Compound	Space group	System	Method	Specific surface energy [J m⁻²]
BaThSb2 (barium thorium antimonide)	R-3m	(11-20)-oriented surface, 11.5-Å-thick slab	DFT (PBEsol)	0.89